First-principles data

Compound, Space group, Case, Functional, Remark, Result
Ga1 La1 Se2, "P2_1, no. 4", under biaxial strain of +1% in the (001) plane, hybrid DFT (HSE06), -, "calculated smallest direct gap 1.301 eV; energy relative to the unstrained cell 1.873 meV/atom; mean in-plane stress, positive in tension 1.183 GPa"
Al2 Mo1 Pt3, "P4/mmm, no. 123", -, hybrid DFT (HSE06), -, formation energy -0.8 eV per atom
Heusler FeCo2Ge, -, uniaxial strain ε = +1.2% along [110], DFT (LDA), -, volume 11 Å³ per atom
B6 Mo1 Zr2, "P6/mmm, no. 191", -, PBEsol+DMFT, -, largest lasting moment of a d shell in the paramagnet 0.313 μB; largest instantaneous moment of a d shell 1.741 μB; mass enhancement of the quasiparticles 1.223
F3 H1 Lu4 O4, "Pm, no. 6", -, SevenNet-l3i5 (machine-learned potential), -, bulk modulus 138 GPa
Mg2 S1 Te4 Zn3, "R3m, no. 160", in the Cd3Mg2STe4 lattice, DFT (r2SCAN), without LO-TO splitting, highest zone-center phonon frequency 320 cm⁻¹
As1 Ga1 In1 Sb1, "Pmn2_1, no. 31", -, PET-OMat-S (machine-learned potential), -, volume 30 Å³ per atom
Li1 Na2 S4 Sb1, "P-42m, no. 111", -, r2SCAN+rVV10, -, volume 36 Å³ per atom